Calculated properties

When V3Al (Pm-3n) is measured, the band gap is 0 eV (A15, a metal, no gap). V3Al [Pm-3n] was studied in hybrid DFT (HSE06), where its calculated band gap equals 0.00 eV.

Within hybrid DFT (HSE06), tetragonal CsSnBr$_3$ (biaxially strained by +3% in the (001) plane) is found to have a calculated band gap of 1.22 eV.

Within optB88-vdW, magnesium tin oxide (MgSnO$_2$) [Imma] is found to have a calculated band gap of 1.85 eV.

As1 In3 P2 [I4/mmm] was studied in r2SCAN+D3(BJ), where its calculated band gap equals 0.00 eV.

S7 Se1 Sn3 Ti1 [R3m] (+2% strain along the [0001] axis, no transverse cell relaxation) was studied in B1WC, where its calculated band gap equals 1.35 eV.

pyrite-type MnTe$_2$ [Pa$\bar{3}$] was studied in LDA (VWN), where its calculated band gap equals 0.00 eV.

C3 Si7 [Cm] was studied in mTASK, where its calculated band gap equals 0.00 eV.

As2 O9 S2 [P2$_1$/c] (under 0.5 GPa) was studied in HSE06+D3(BJ), where its calculated band gap equals 6.01 eV.

Within SCAN, ruthenium germanide (RuGe$_2$) [P4/mmm] is found to have a calculated band gap of 0.00 eV.

Zr4GaSi [I422] (at 3 GPa) was studied in HSE12, where its calculated band gap equals 0.00 eV.

Within SCAN+rVV10, Hf6VSb2 [P-62m] is found to have a calculated band gap of 0.00 eV.

Within DFT (r2SCAN), indium zirconium telluride (In$_4$ZrTe$_4$) [P$\bar{1}$] (uniaxial strain ε = -1% along [001]) is found to have a calculated band gap of 0.19 eV.

barium zinc lead germanide (Ba$_3$Zn$_2$Pb$_2$Ge$_2$) [Cm] was studied in hybrid DFT (HSE06), where its calculated band gap equals 0.00 eV.

CdPb3Zn4Se8 [P3m1] was studied in CAM-B3LYP+SOC, where its calculated band gap equals 2.50 eV.

In experiments on unstrained HgS (α (cinnabar), P3121), the band gap is 2.03 eV (298 K, direct). mercury sulfide (HgS) [Pm$\bar{3}$m] (with the lattice vectors of PbS) was studied in hybrid DFT (HSE06), where its calculated band gap equals 0.00 eV.

Within r2SCAN+D3(BJ)+SOC, the W-Mo-Au-Al compound WMoAuAl$_5$ [Pmm2] is found to have a calculated band gap of 0.00 eV.